{"compound": "clean amorphous Al2O3", "system": "Cl atom (bonded to Hf, and to Al of the surface; one of 2 alike) of intact adsorbed HfCl4, surface coverage 0.90 nm⁻²", "method": "r2SCAN ΔSCF on r2SCAN+rVV10 geometries", "remark": "its lab check passed, but had no case like this; one small patch, and a learned potential made the glass; at best metastable, as a reacted form is lower", "chlorine 2p3/2 ionisation energy referred to the adsorbate-free surface's vacuum level after calibration against a single measured line [eV]": 205.41}
{"compound": "α-cristobalite SiO2(101) slab with single (Q3) silanols at a coverage of 4.9 nm⁻²", "system": "Cl atom (in Cl3H3MoN2; bonded to Mo; accepting 2 H bonds from O) of the adsorbed product of the step O-MoCl4* + N2H4 → O-MoCl3(NHNH2)* + HCl (earlier: MoCl5 binds at O-H and loses Cl as HCl), surface coverage 0.61 nm⁻²", "method": "PBEsol ΔSCF on r2SCAN+rVV10 geometries", "remark": "its lab check passed, but had no case like this; the product may have lower forms", "chlorine 2p3/2 ionisation energy referred to the adsorbate-free surface's vacuum level after calibration against a single measured line [eV]": 204.11}
{"compound": "Mo(110) slab with a p(2×1) array of O adatoms in threefold-coordinated hollows (½ monolayer)", "system": "Cl atom (in Cl3MoO; bonded to Mo) of reacted MoOCl4 (split into Cl3MoO (on Mo and O) and Cl (on Mo)), surface coverage 0.89 nm⁻²", "method": "RPBE ΔSCF on r2SCAN+rVV10 geometries", "remark": "its lab check passed, but had no case like this; other products may be lower", "Cl 2p3/2 binding energy (referenced to the Fermi level, calibrated to one measured line) [eV]": 197.44}
{"compound": "Si(110), with one H on each top Si atom", "system": "Cl atom (in Cl3Hf; bonded to Hf; one of 3 alike) of the adsorbed product of the step Si-H* + HfCl4 → Si-HfCl3* + HCl, coverage 0.80 per nm²", "method": "PBEsol ΔSCF on r2SCAN+rVV10 geometries", "remark": "its lab check passed, but had no case like this; the product may have lower forms", "chlorine 2p3/2 ionisation energy referred to the adsorbate-free surface's vacuum level after calibration against a single measured line [eV]": 204.39}